{"compound": "orthorhombic Sr2PtAu", "space_group": "Amm2", "method": "PET-OMat-S (machine-learned potential)", "lowest zone-centre optic mode frequency (negative when imaginary) [cm^-1]": 59.82}